Calculated properties

Formula, Space group, Case, Method, Remark, Result
zinc-blende gallium monoarsenide, "F-43m, #216", "gallium-on-arsenic antisite defect, charge +1, spin 3/2, about Td symmetry, nucleus: As with 4 Ga at 2.44 to 2.47 Å, 4.03 Å from the atom with the most spin, mean of 12 alike", PBEsol on HSE06 geometries, the ground state is unsure, quadrupole coupling constant e²qQ/h of ⁷⁵As 15.1 MHz; spin-up minus spin-down electron count in the atom's Voronoi cell 0.058 electrons
(0001) surface of titanium carrying 0.8 I per nm² on the terrace, -, "etch step *TiI2 + *I → TiI3(g) (the Ti is an adatom, and takes I from the terrace), simulation cell with a 1.19 nm² cross-section parallel to the surface", transition-state theory on r2SCAN+rVV10, not checked against measurements; a higher saddle may lie on the way; r2SCAN+rVV10's magnetism here may be an artefact; the products lie above the transition state, decimal logarithm of the rate constant for surmounting the barrier (s⁻¹) at T = 25 °C 11.2; decimal logarithm of the rate constant for surmounting the barrier (s⁻¹) at T = 250 °C 11.7; decimal logarithm of the rate constant for surmounting the barrier (s⁻¹) at T = 600 °C 12.0
amorphous HfO₂ with 6.7 OH per 100 Å² of surface, -, "reaction O-H* + Hf(NMe2)4 → O-Hf(NMe2)3* + HNMe2 (Hf(NMe2)4 = tetrakis(dimethylamido)hafnium) at a full inhibitor layer of 1,2,4-triazole (bound by triazole + OH* → C2H2N3* + H2O; 4.2 per nm²), cell footprint 1.19 nm², gas pressure set to 10 Pa", transition-state theory on HSE06-D3(BJ)//r2SCAN+rVV10, not checked against measurements; one patch of a glass that a learned potential made; with estimated vibrations, "log10 of the first-order rate constant for reaction of the adsorbed species, in s⁻¹, at 250 °C -1.2"
orthorhombic molybdenum hemicarbide, "Pbcn, #60", "aluminum incorporated on the carbon sublattice, rich limits from the elemental reference phases or the onset of spontaneous vacancy formation, neglecting secondary compound phases", PBEsol on r2SCAN geometries, not checked against measurements, "solution energy of Al under Mo-rich conditions, relative to bulk Al 4.54 eV; solution energy of Al under C-rich conditions, relative to bulk Al 5.15 eV"
solid Sn(C5H8NS2)(Me)2Cl (C5H8NS2 has SMILES S=C([S-])N1CCCC1), -, "molecular crystal, space group P-1, Z = 2 in the primitive cell", PBE0-D4//rev-vdW-DF2, the same calculation in rev-vdW-DF2 missed its lab check on differences between like compounds, magnitude of the static lattice energy (vibrations neglected) 118.0 kJ/mol; enthalpy of sublimation at 298 K 113.0 kJ/mol; D4 dispersion contribution to the static sublimation energy 112.4 kJ/mol
glassy In₂O₃, -, metal with a share of the trapped electrons at an O vacancy (charge 0), HSE06 ΔSCF on r2SCAN geometries, not checked against measurements; a learned potential made the glass; most sites may ionize in a larger cell; some sites aren't minima in HSE06; some sites include a lasting rearrangement of the glass, "average In 3d chemical shift for indium bonded to 5 O (6 sites, relative to the mean indium binding energy in the defect-free film) -0.25 eV"
hafnon (hafnium(IV) silicate), -, "fluorine incorporated on the oxygen sublattice, charge +1, Cs symmetry, local vibrational mode: the only one, mainly a stretch of Si-F, in a phonon gap", PBEsol at r2SCAN's lattice, "its lab check passed, but had no case like this; may lie within the host's longitudinal optical band", harmonic vibrational wavenumber 682 cm-1
ZnF₂ (bulk), P42/mnm, etch reaction ZnF2(s) + 2 CO(g) → ZnF2(CO)2(g), ωB97M-V//r2SCAN+rVV10, only r2SCAN+rVV10 has a lab check's verdict, overall ΔE per removed atom 2.37 eV
polar orthorhombic (Pca21) HfO₂ with Y on 6.25% of the cation sites and compensating vacancies on 1.56% of the O sites, -, "fully relaxed, single Hf₃₀Y₂O₆₃ SQS", r2SCAN+rVV10, -, mean atomic charge of Y from Bader analysis 2.24 e; mean atomic charge of Hf from Bader analysis 2.73 e; mean atomic charge of O from Bader analysis -1.37 e
bare (111)-oriented copper surface, -, "surface Cu atom (bonded to 9 Cu, and to I of the adsorbate; level with the adsorbate-free surface's top heavy atom; one of 9 alike) beside reacted SiI4 (split into ISi (on Cu) and 3 × I (on Cu)), coverage = 1.14/nm2", RPBE ΔSCF on r2SCAN+rVV10 geometries, "its lab check passed, but had no case like this; other products may be lower", BE(Cu 2p3/2) relative to the Fermi edge with single-line experimental calibration 932.70 eV; binding energy offset of the copper 2p3/2 photoemission peak from the substrate's own peak -0.11 eV
alpha-trisilicon tetranitride, -, "magnesium interstitial defect, each chemical potential set to the energy per atom of the pure element", rev-vdW-DF2 with HSE06 band edges, a lower state may be missing; not checked against measurements, formation energy with the Fermi level at midgap 1.32 eV; most stable charge state with the Fermi level at midgap 2 e
an isolated pair of neutral Se and In atoms, -, "lowest electronic state found, head-on collision, by centre-of-mass energy", scalar-relativistic MP2, not checked against measurements, distance of closest approach at 1000 eV 0.659 Å; distance of closest approach at 3000 eV 0.4679 Å
"SiH(ads) on Si-terminated MoSi₂(112), tetragonal phase", -, -, r2SCAN+rVV10//rev-vdW-DF2, the same calculation in rev-vdW-DF2 missed its lab check; the surface itself rearranges, formation energy relative to SiH₄(g) and H₂(g) -0.36 eV
Cl-covered Si(001)-2×1, -, "reaction SiH4(g) + Cl* → SiH3* + HCl(g) (exchange with a surface group; the two bonds swap partners) at a surface Ge atom next to Si, 2.36 nm² cell", HSE06-D3(BJ)//r2SCAN+rVV10, not checked against measurements; includes a rearrangement after desorption; other bonds change too, desorption energy of the gas-phase product -0.11 eV
aqueous-phase oxidation by peroxyacetic acid of the Si-Si bond in silicon modeled as a SiH₂(OH)-Si(SiH₃)₃ cluster, -, "reactants plus 3 explicit H2O, etchant conc. 1 M, multistep oxidative route", ωB97M-V/SMD//B3LYP-D4, this method missed its lab check, "G(reactant complex) − G(separated reactants) at 25 °C 21.5 kJ/mol; ΔG(INT) vs. separated reactants (adduct, 25 °C) 67.1 kJ/mol; TS2 free energy at 25 °C referenced to infinitely separated reactants (Si-O bond making, Si-Si and O-O bond breaking) 77.7 kJ/mol; ΔG of the product complex vs. separated reactants (25 °C) -487.7 kJ/mol"
P at the (11-24)[1-100] symmetric tilt grain boundary of hcp Ru, -, "solute on the roomiest Ru site, 0.65 nm² of boundary per solute atom", r²SCAN, this method missed its lab check, "dopant or impurity segregation energy, bulk Ru substitutional site as zero (negative if trapped) -0.39 eV"
a-SiO₂ with a low mass density, -, "reaction Si-O + HF → Si-F + H-O of one molecule with one Si-O bond, at one typical 1.62 Å bond of the attacked SiO4 unit, leaving O shared by 2 Si with a bond angle of 125°, transition-state values", r2SCAN+rVV10, the glass is a bond-switching model; the attacked bond doesn't fully break, "imaginary-mode wavenumber with the rest of the host held rigid 395 cm-1; distance between the attacked Si and the leaving O 1.76 Å; distance between the attacked Si and the F of the molecule 1.97 Å; F–H distance (F from the molecule, H the transferred atom) 1.31 Å; distance d(O–H) between the leaving and transferred atoms 1.09 Å"
SiHF₃(ads) → SiHF₂(ads) + F(ads) on the Ir(111) surface, -, -, rev-vdW-DF2, it probably has a faster way to split, "transition-state Si–F bond length for the bond being broken 1.72 Å; magnitude of the imaginary vibrational wavenumber at the saddle point, slab kept rigid 168 cm-1; net adsorbate charge at the transition state from Bader analysis -0.22 e; ZPE difference between transition state and initial state -0.03 eV"
tetragonal (P42/nmc) HfO2 with Ce on 6.25% of the cation sites, -, "clamped to the polar phase's (111) plane at +3% biaxial strain, in its own lowest orientation, one quasi-random Hf30Ce2O64 cell", LDA, "not checked against measurements; the tetragonal cell is distorted, and is tetragonal only on average", one third of the trace of the optical dielectric tensor 5.32
O interstitial at the (101)[010] symmetric tilt GB in θ-CuAl₂, -, 0.92 nm² per solute atom, GGA-PBEsol, not checked against measurements; a lower structure of the clean boundary exists, interstitial segregation energy from bulk CuAl₂ at the lowest-energy segregation site (negative if exothermic) -0.51 eV
monoclinic indium gallium zinc oxide, "P2/m, #10", "gallium monovacancy, Ga and Zn ordered in rows, charge -2, spin 1/2, about Cs symmetry, nucleus: Ga with 5 O at 1.82 to 2.18 Å, 3.92 Å from the atom with the most spin, mean of 2 alike", r2SCAN on HSE06 geometries, "this charge is never the stable one; a lower, rearranged state exists; the state is in doubt; the isotropic part lacks core polarization; in a test radical the isotropic part was over 25% off the all-electron value", ⁶⁹Ga isotropic hyperfine coupling -8.56 MHz; dipolar hyperfine coupling T(⁶⁹Ga) (A∥ = A_iso + 2T) 0.63 MHz
cubic zinc telluride, "F-43m, #216", magnesium interstitial defect, DD-RSH-CAM, -, Mg–Zn nearest-neighbour bond length for charge +2 2.84 Å
tetragonal Ba₅Sn₃ intermetallic, "I4/mcm, #140", r2SCAN lattice parameters and atomic positions, LAK + Boltzmann transport with a constant mean free path, "the same calculation in r2SCAN missed its lab check; its Fermi surface is small, so slight doping could change this greatly; so anisotropic that a polycrystal's value can lie far from the mean", initial slope dρ_H/dB of the ordinary Hall resistivity for B ∥ a at 295 K (negative if electron-like) -126 ×10⁻¹⁰ m³/C; initial slope dρ_H/dB of the ordinary Hall resistivity at 295 K for B ∥ c (negative if electron-like) 163 ×10⁻¹⁰ m³/C; orientationally averaged weak-field ordinary Hall coefficient at 295 K -29.9 ×10⁻¹⁰ m³/C
gas-phase reaction Al(CH3)2Br → Al(CH2)Br + CH4, -, -, optB88-vdW//PBE0-D3(BJ), not checked against measurements, enthalpy of reaction at 298 K 264.9 kJ/mol
oxidation of the Si–H bond in the silicon cluster model Si(SiH₃)₂F–H by HO₂⁻ in aqueous solution, -, "reactants plus 3 explicit H2O, etchant conc. 1 M, multistep oxidative route", DLPNO-CCSD(T)/CBS//B3LYP-D4 plus ωB97M-V/SMD solvation, this method missed its lab check, "G(reactant complex) − G(separated reactants) at 25 °C 13.9 kJ/mol; ΔG(INT) vs. separated reactants (adduct, 25 °C) -21.4 kJ/mol; Gibbs energy at 25 °C of the second activated complex (formation of H–O, scission of Si–H and O–O, transfer of hydrogen) taking the separated reactants as zero 22.3 kJ/mol; ΔG of the product complex vs. separated reactants (25 °C) -463.1 kJ/mol"
amorphous InGaZnO_x (In/Ga/Zn molar ratio 2/1/1), -, "O atom (bonded to 1 Ga and 2 Zn; 3.32 Å from the defect) at interstitial H (charge -1; as H on metal; nearest metals In at 1.8 Å, Ga at 2.4 Å, In at 2.6 Å, In at 3.2 Å and Zn at 3.4 Å)", r²SCAN, such values missed their lab check; a learned potential made the glass; usually not the lowest form at this charge; includes a lasting rearrangement of the glass, oxygen-17 quadrupolar coupling C_Q 5.34 MHz; EFG asymmetry parameter η 0.47
excess Ru atom in non-crystalline AlN, -, "defect charge 0, energetically preferred site of each cell, arithmetic mean over cells", HSE06 on r2SCAN geometries, not checked against measurements; a learned potential made the glass, incorporation energy relative to an isolated Ru atom -2.94 eV
glassy Ga₂O₃, -, "O atom (neighbours Ga at 1.85 Å (which has 4 O), Ga at 1.95 Å (6 O), Ga at 2.00 Å (6 O)), pristine, quenched model 2, 1 eV broadening, energies calibrated against the measured ZnO peak", r2SCAN with half a core hole, not checked against measurements; a learned potential made the glass, O K-edge absorption cross section at the 1st of 3 peaks 1.40 Mb; O K-edge absorption cross section at the 2nd of 3 peaks 1.01 Mb; maximum cross-section of the 3rd of 3 peaks in the O K-edge absorption spectrum 1.13 Mb
gas-phase reaction WOCl2 → WOCl + Cl, -, -, optB88-vdW//PBE0-D3(BJ), a ground state's spin is unsure, enthalpy of reaction at 298 K 454.2 kJ/mol
the gas-phase ion-pair formation e⁻ + IrHF2 → IrF2⁺ + H⁻ + e⁻, -, -, ωB97M-V//ωB97X-D3(BJ), not checked against measurements, minimum energy thermochemically required for the reaction at 0 K 12.56 eV
YIr3B2, P6/mmm, r2SCAN structure, LAK, -, "a-axis ρ₀λ figure of merit in the constant-mean-free-path approximation 24.5 ×10⁻¹⁶ Ω m²; product of bulk resistivity and electron mean free path for current along c, with constant mean free path 10.1 ×10⁻¹⁶ Ω m²; resistivity scaling figure of merit ρλ (constant-λ approximation, from orientation-averaged σ) 16.6 ×10⁻¹⁶ Ω m²"
the gas-phase ion-pair formation e⁻ + Si3H8 → SiH(SiH3)2⁺ + H⁻ + e⁻, -, -, CCSD(T)//ωB97X-D3(BJ), not checked against measurements, minimum energy thermochemically required for the reaction at 0 K 10.33 eV